Q: What does DFT (PBEsol) give for Nb3RuPtB4 in #59?
A: The formation enthalpy is -0.67 eV/atom.